DFT results

* NaFeH3 (P63/mmc), (11-20) surface, 7.5 Å film: HSE (remark: doubtful: it includes the strain energy of another functional's geometry) surface energy γ -0.14 J/m^2
* YScIr (P-62m), (10-10) surface, 12.2 Å film: r²SCAN vacuum work function 2.92 eV
* rhombohedral La2GaTe (R-3m), (11-20) surface plane, slab thickness = 8.6 Å: GGA-PBEsol vacuum work function 2.63 eV
* IrRh2Pt (P4/mmm): HISS electronic DOS in a window of about ±0.4 eV centered on the Fermi energy 0.764 states/eV per atom
* tetragonal BaIn2Te4 (P4/nbm), (101) surface plane, slab thickness = 5.4 Å: DFT-LDA E_vac − E_CBM 3.75 eV
* orthorhombic ordered K0.5Na0.5C (Pnma), Sr_K, substituted fraction x = 1/8: r²SCAN total magnetization of the cell 1 Bohr magnetons, largest single-site spin moment (m_max) 0.113 Bohr magnetons
* TlSe-type In0.5Ga0.5Te (I4/mcm): HSE computed largest E_g near the Fermi energy 0.209 eV, computed energy separation between the highest filled and lowest empty states 0.209 eV
* triclinic ordered PbS0.625Se0.375 (P-1), V_S (q = 0) (site 1 of 3), 32-atom supercell: SOGGA11 computed energy separation between the highest filled and lowest empty states 0.000 eV
* orthorhombic copper germanium telluride (Imm2), (010) surface plane, slab thickness = 12.6 Å: MACE-MPA-0 (machine-learned potential) surface energy γ 0.23 J/m^2
* rhombohedral NiCu2Sn4 (R-3m), Co_Cu, substituted fraction x = 1/8: HSE12s electronic DOS in a window of about ±0.4 eV centered on the Fermi energy 0.324 states/eV per atom
* Zr4TiZn (Cmmm): r²SCAN cell parameter a 4.384 Å, b-axis length 12.97 Å, unit-cell parameter c 4.341 Å
* ZrSn3SSe7 (P1), neutral Se-on-Sn antisite (site 1 of 3), 24-atom cell, from the pure elements: DFT-LDA (remark: doubtful: it includes the strain energy of another functional's geometry) formation energy E_f 1.55 eV
* HfRh6SiP3 (P-6): r²SCAN electronic DOS in a window of about ±0.4 eV centered on the Fermi energy 0.427 states/eV per atom
* monoclinic ordered Ge0.8Si0.2 (C2/m), (100) surface plane, d_slab = 17.2 Å, hydrogen termination: HSE06@PBE ionization energy 4.73 eV
* rhombohedral cadmium(II) iodide (R-3m), freestanding sheet, 2 monolayers: DFT-LDA E_vac − E_CBM 4.01 eV
* monoclinic WMoS3Te (Pm), freestanding sheet, 2 monolayers: GW (G0W0@PBE) computed minimum vertical band gap 1.968 eV
* monoclinic Ca2NbN3 (C2/c): GGA-PBEsol (remark: without LO-TO splitting) ω_max(Γ) 749 1/cm
* tetragonal Hf2CoNi3Si4 (P-4m2), Bi_Si (next to 2 Co, 2 Ni and 1 Si), with 25% bismuth: GGA-PBEsol cell parameter a 3.736 Å, unit-cell parameter c 10.63 Å, doped-site bond distance d_avg, averaged over the 5 nearest neighbours 2.684 Å, change in average atomic volume 12.65 %
* tetragonal CrAl3 (I4/mmm), Sb_Cr, substituted fraction x = 1/8: GGA-PBEsol electronic DOS in a window of about ±0.4 eV centered on the Fermi energy 0.437 states/eV per atom, DOS spin polarization near E_F 1.24 %, total magnetization of the cell 2.233 Bohr magnetons, largest single-site spin moment (m_max) 2.154 Bohr magnetons
* rhombohedral FeCuO3 (R-3): WC (remark: not the ground state; doubtful: the moment doesn't fit the electron count, so bands are partly filled on this k-mesh) largest single-site spin moment (m_max) 2.043 Bohr magnetons
* monoclinic Ba3Au2Ge4 (C2/m), He_i (q = 0), supercell size: 27 atoms, reference: pure elements: r²SCAN formation energy E_f 0.76 eV
* Sc2Ge (P4/nmm): GGA-PBEsol atomic volume 20.0 Å3/atom
* monoclinic PtTeCl2 (P21/m), Sb_Pt, substituted fraction x = 1/8: r2SCAN+rVV10 cell parameter a 7.574 Å, b-axis length 3.745 Å, unit-cell parameter c 7.882 Å, doped-site bond distance d_avg, averaged over the 5 nearest neighbours 2.921 Å, change in average atomic volume 1.940 %
* In8PAs7 (Cm): r²SCAN computed largest E_g near the Fermi energy 0.230 eV, computed energy separation between the highest filled and lowest empty states 0.230 eV